Computed values

the gas-phase oxidative addition CoCl2 + CH4 → CoH(CH3)Cl2 by ωB97M-V//ωB97X-D3(BJ) (remark: this method missed its lab check on activation energies) => activation enthalpy at 298 K (from separated reactants, doublet path) 241.4 kJ/mol
gas-phase protolysis NbH3Cp2 + CH3OH → NbH3(CH3O)Cp + CpH by PBE0-D3(BJ)//ωB97X-D3(BJ) (remark: the same calculation in ωB97M-V missed its lab check on activation energies) => activation enthalpy at 298 K (from separated reactants, singlet path) 141.5 kJ/mol
gas-phase formation of Rh(CH3CH2O)(CO)2 and CH3CHCH2 from Rh(CH2CHCH2)(CO)2 and CH3CH2OH by protonolysis by r2SCAN-D4//ωB97X-D3(BJ) (remark: the same calculation in ωB97M-V missed its lab check on activation energies; the saddle lies below the separated products) => activation enthalpy at 298 K (from separated reactants, singlet path) 25.0 kJ/mol
gas-phase ligand exchange Cu(dmap)2 + AlCl3 → Cu(dmap)Cl + Al(dmap)Cl2, dmap: 1-dimethylamino-2-propoxide by r2SCAN-D4//ωB97X-D3(BJ) (remark: not checked against measurements) => activation enthalpy at 298 K (from separated reactants, doublet path) -112.3 kJ/mol
gas-phase formation of Pt(HCOO)F5 and HF from PtF6 and HCOOH by protonolysis by r2SCAN-D4//ωB97X-D3(BJ) (remark: the same calculation in ωB97M-V missed its lab check on activation energies; strong spin-orbit coupling is left out) => activation enthalpy at 298 K (from separated reactants, triplet path) 48.9 kJ/mol
exchange reaction SiH2(CH3)(N(CH3)2) (g) + Al(CH3)3 (g) → SiH(CH3)2(N(CH3)2) (g) + AlH(CH3)2 (g) by PW6B95-D3(BJ)//ωB97X-D3(BJ) (remark: not checked against measurements) => activation enthalpy at 298 K (from separated reactants, singlet path) 40.9 kJ/mol
gas-phase silylation Mo((CH3)3CN)2Cl2 + Si2H6 → Mo((CH3)3CN)2(SiH3)Cl + SiH3Cl by PW6B95-D3(BJ)//ωB97X-D3(BJ) (remark: not checked against measurements) => activation enthalpy at 298 K (from separated reactants, singlet path) 101.0 kJ/mol
the gas-phase abstraction SiCl(CH3)3 + SiCl3 → Si(CH3)3 + SiCl4 by ωB97M-V//ωB97X-D3(BJ) (remark: this method missed its lab check on activation energies) => activation enthalpy at 298 K (from separated reactants, doublet path) 88.6 kJ/mol
vapor-phase conversion of Ir(CH2CHCH2)(CO)3 into Ir(CH2CHCH2)(C2H5)I(CO)3 via CH3CH2I oxidative addition by r2SCAN-D4//ωB97X-D3(BJ) (remark: the same calculation in ωB97M-V missed its lab check on activation energies; backside and radical paths weren't searched) => activation enthalpy at 298 K (from separated reactants, singlet path) 150.7 kJ/mol
vapor-phase conversion of Mo(CH2CHCHCH2)2 into Mo(CH2CHCHCH2)2(SiH2Cl)Cl via SiH2Cl2 oxidative addition by PW6B95-D3(BJ)//ωB97X-D3(BJ) (remark: the same calculation in ωB97M-V missed its lab check on activation energies; a lower saddle may exist) => activation enthalpy at 298 K (from separated reactants, triplet path) -12.9 kJ/mol
gas-phase formation of Mo(NH2NH)Br3 and HBr from MoBr4 and N2H4 by protonolysis by PBE0-D3(BJ)//ωB97X-D3(BJ) (remark: the same calculation in ωB97M-V missed its lab check on activation energies; the saddle lies below the separated products) => activation enthalpy at 298 K (from separated reactants, triplet path) -18.0 kJ/mol
the gas-phase protolysis WF6 + HBr → WBrF5 + HF by r2SCAN-D4//ωB97X-D3(BJ) (remark: the same calculation in ωB97M-V missed its lab check on activation energies; part of the path wasn't followed, so the barrier may be higher) => activation enthalpy at 298 K (from separated reactants, singlet path) 93.9 kJ/mol
gas-phase formation of HfI4 and HF from HfFI3 and HI by protonolysis by ωB97M-V//ωB97X-D3(BJ) (remark: this method missed its lab check on activation energies) => activation enthalpy at 298 K (from separated reactants, singlet path) 47.9 kJ/mol
gas-phase reaction of CpNi(allyl) with SiCl(CH3)3 to give CpNiCl and Si(CH2CHCH2)(CH3)3 by PBE0-D3(BJ)//ωB97X-D3(BJ) (remark: not checked against measurements) => activation enthalpy at 298 K (from separated reactants, triplet path) 137.5 kJ/mol
gas-phase ligand-exchange reaction BBr2CH3 + Al(CH3)3 → BBr(CH3)2 + Al(CH3)2Br by PBE0-D3(BJ)//ωB97X-D3(BJ) (remark: not checked against measurements) => activation enthalpy at 298 K (from separated reactants, singlet path) -15.1 kJ/mol
gas-phase abstraction Cu(hfac)(vtms) + H → Cu(Si(CH2)(CH3)2(CHCH2))(hfac) + H2, hfac: hexafluoroacetylacetonate, vtms: vinyltrimethylsilane, SiC5H12 by PBE0-D3(BJ)//ωB97X-D3(BJ) (remark: the same calculation in ωB97M-V missed its lab check on activation energies) => activation enthalpy at 298 K (from separated reactants, doublet path) 24.5 kJ/mol
gas-phase formation of Si(NH2)4 and HF from SiF(NH2)3 and NH3 by protonolysis by PW6B95-D3(BJ)//ωB97X-D3(BJ) (remark: the same calculation in ωB97M-V missed its lab check on activation energies; the saddle lies below the separated products; part of the path wasn't followed, so the barrier may be higher) => activation enthalpy at 298 K (from separated reactants, singlet path) 94.0 kJ/mol
gas-phase formation of Ta(CH3O)3(NH2)2 and CH3OH from Ta(CH3O)4(NH2) and NH3 by protonolysis by PBE0-D3(BJ)//ωB97X-D3(BJ) (remark: the same calculation in ωB97M-V missed its lab check on activation energies; the saddle lies below the separated products) => activation enthalpy at 298 K (from separated reactants, singlet path) 11.8 kJ/mol
gas-phase formation of Ge(OH)4 and H2 from GeH(OH)3 and H2O by protonolysis by PBE0-D3(BJ)//ωB97X-D3(BJ) (remark: the same calculation in ωB97M-V missed its lab check on activation energies) => activation enthalpy at 298 K (from separated reactants, singlet path) 139.5 kJ/mol
gas-phase ligand exchange In(CH3)3 + Si(CH3)3(N(CH3)2) → In(N(CH3)2)(CH3)2 + Si(CH3)4 by PBE0-D3(BJ)//ωB97X-D3(BJ) (remark: not checked against measurements) => activation enthalpy at 298 K (from separated reactants, singlet path) 117.2 kJ/mol
gas-phase formation of Re(OOH)F5 and HF from ReF6 and H2O2 by protonolysis by ωB97M-V//ωB97X-D3(BJ) (remark: this method missed its lab check on activation energies; strong spin-orbit coupling is left out) => activation enthalpy at 298 K (from separated reactants, doublet path) 54.9 kJ/mol
gas-phase formation of RuClF4 and HF from RuF5 and HCl by protonolysis by ωB97M-V//ωB97X-D3(BJ) (remark: this method missed its lab check on activation energies) => activation enthalpy at 298 K (from separated reactants, quartet path) -54.1 kJ/mol
gas-phase abstraction Co(acac)2 + NH2 → Co(CH3C(O)CHC(CH2)O)(acac) + NH3, acac: acetylacetonate by r2SCAN-D4//ωB97X-D3(BJ) (remark: the same calculation in ωB97M-V missed its lab check on activation energies) => activation enthalpy at 298 K (from separated reactants, quintet path) 0.1 kJ/mol
gas-phase reaction MoH2Cp2 + SiH(OSiH3)3 → MoH(Si(OSiH3)3)Cp2 + H2, second reactant: a molecular model of a hydride; surface modeled: silica by PW6B95-D3(BJ)//ωB97X-D3(BJ) (remark: not checked against measurements) => activation enthalpy at 298 K (from separated reactants, singlet path) 162.1 kJ/mol
gas-phase protolysis SiH3N(CH3)2 + HN(CH3)2 → SiH2(N(CH3)2)2 + H2 by PW6B95-D3(BJ)//ωB97X-D3(BJ) (remark: the same calculation in ωB97M-V missed its lab check on activation energies) => activation enthalpy at 298 K (from separated reactants, singlet path) 118.8 kJ/mol
the gas-phase reaction MoCp2 + Si(OH)2(OSiH3)2 → MoH(OSi(OH)(OSiH3)2)Cp2, second reactant: a molecular model of a geminal silanol; surface modeled: silica by r2SCAN-D4//ωB97X-D3(BJ) (remark: not checked against measurements) => activation enthalpy at 298 K (from separated reactants, triplet path) 50.5 kJ/mol
gas-phase formation of AlI3 and HF from AlFI2 and HI by protonolysis by ωB97M-V//ωB97X-D3(BJ) (remark: this method missed its lab check on activation energies; the saddle lies below the separated products) => activation enthalpy at 298 K (from separated reactants, singlet path) 5.4 kJ/mol
the gas-phase silylation SiH3N(CH3)2 + Si2Cl6 → CH3N(CH3)SiH2SiCl3 + SiHCl3 by PW6B95-D3(BJ)//ωB97X-D3(BJ) (remark: not checked against measurements) => activation enthalpy at 298 K (from separated reactants, singlet path) 182.0 kJ/mol
the gas-phase silylation MoH2Cp2 + SiHCl3 → MoH(SiCl3)Cp2 + H2 by PBE0-D3(BJ)//ωB97X-D3(BJ) (remark: not checked against measurements; part of the path wasn't followed, so the barrier may be higher) => activation enthalpy at 298 K (from separated reactants, singlet path) 139.2 kJ/mol
gas-phase formation of SiI2(OH)2 and H2 from SiHI2OH and H2O by protonolysis by ωB97M-V//ωB97X-D3(BJ) (remark: this method missed its lab check on activation energies) => activation enthalpy at 298 K (from separated reactants, singlet path) 126.2 kJ/mol
gas-phase protolysis Ta((CH3)3CN)(N(CH3)2)3 + H2O2 → Ta((CH3)3CN)(N(CH3)2)2(OOH) + HN(CH3)2 by PBE0-D3(BJ)//ωB97X-D3(BJ) (remark: the same calculation in ωB97M-V missed its lab check on activation energies; part of the path wasn't followed, so the barrier may be higher) => activation enthalpy at 298 K (from separated reactants, singlet path) -37.3 kJ/mol
vapour-phase abstraction Al(CH3CH(CH3)O)(CH3)2 + H → Al(CH3CH(CH2)O)(CH3)2 + H2 by CCSD(T)//ωB97X-D3(BJ) (remark: the same calculation in ωB97M-V missed its lab check on activation energies) => activation enthalpy at 298 K (from separated reactants, doublet path) 37.2 kJ/mol